Calculated properties

Compound, Symmetry, Case, Functional, Remark, Energy of substitution [eV]
Ti4VC2N3, "R3m, No. 160", "Sn_{Ti} defect (site 1 of 4), substituted fraction x = 1/16", SevenNet-0 (machine-learned potential), -, 5.2
wolframite InTaO4, P2/c, "Nb substituting for In, 1 in 4", HSE, -, -1.1
TaW3S7Te, "P1, No. 1", "Br_{S} defect (site 3 of 7), substituted fraction x = 1/14", r2SCAN+rVV10, doubtful: it includes the strain energy of another functional's geometry, 0.2
PtS (platinum(II) sulfide), "P42/m, No. 84", "Zr_{Pt} defect (site 1 of 3), substituted fraction x = 1/16", GGA-PBEsol, -, -1.7
BaLaSi2, "P21/m, No. 11", "Hf_{Ba} defect, substituted fraction x = 1/8", LDA, doubtful: it includes the strain energy of another functional's geometry, 1.6
Sr2InSn, "P21/m, No. 11", "Hf_{Sr} defect (next to 4 In and 3 Sn), substituted fraction x = 1/16", HSE, -, 2.0
La4RuSn, "C2/c, No. 15", "Sr_{La} defect (next to 8 La, 2 Ru and 2 Sn), substituted fraction x = 1/16", r²SCAN, "doubtful: the cells may differ in a second way, such as a distortion that only some of them made, so their differences needn't come from the stated change", 0.3
Sc2ZnGa, "P4/mmm, No. 123", "Li_{Ga} defect, substituted fraction x = 1/8", r2SCAN+SOC, doubtful: it includes the strain energy of another functional's geometry, 1.3